Simulation summary

compound, system, functional, remark, result
bare W(110), "reaction MoOF4 → MoF4* + O* at a full inhibitor layer of butanethiol (bound by BuSH → C4H9S* + ½ H2; 6.1 per nm²), 1.48 nm² cell", optB88-vdW//r²SCAN+rVV10, "not checked against measurements; the inhibitors move aside, over an unknown barrier", reaction energy from the separated reactants to the adsorbed products -1.61 eV
fluorine-functionalized amorphous HfO₂ at a coverage of 6.7 F/nm², "MoO2Cl2 adsorbed on a full inhibitor layer of butanethiol (bound by BuSH + F* → C4H9S* + HF; 4.2 per nm²), A = 1.19 nm², P = 10 Pa", transition-state theory on HSE06-D3(BJ)//r²SCAN+rVV10, not checked against measurements; one patch of a glass that a learned potential made; the slab has a lower form; with estimated vibrations, "log10(equilibrium coverage) of the molecularly adsorbed species at 400 °C, as a fraction of sites and with reactions neglected -5.5"
amorphous SiO2 with 4.1 OH per nm², "reaction RuCpEt(CO)2 → Ru(C5H5)Et(CO)* + CO (RuCpEt(CO)2 = dicarbonyl(cyclopentadienyl)(ethyl)ruthenium) at a full inhibitor layer of acetic acid (bound by AcOH + OH* → C2H3O2* + H2O; 3.4 per nm²), 1.45 nm² cell", ωB97M-V//r²SCAN+rVV10, not checked against measurements; an unconfirmed saddle; one patch of a glass that a learned potential made; the slab has a lower form, "ETS relative to the separated reactants 1.27 eV; barrier height measured from the adsorbed state 2.06 eV; inhibitor-induced shift in transition-state energy (inhibited minus uninhibited surface, each at its best site) 0.16 eV"
"NH/TiN(111) (1 ML, adsorbed at the next-layer N sites)", "tricarbonyl(trimethylenemethane)ruthenium adsorbed, A = 0.93 nm², P = 10 Pa", transition-state theory on optB88-vdW//r²SCAN+rVV10, not checked against measurements, "log10(equilibrium coverage) of the molecularly adsorbed species at 250 °C, as a fraction of sites and with reactions neglected -8.3"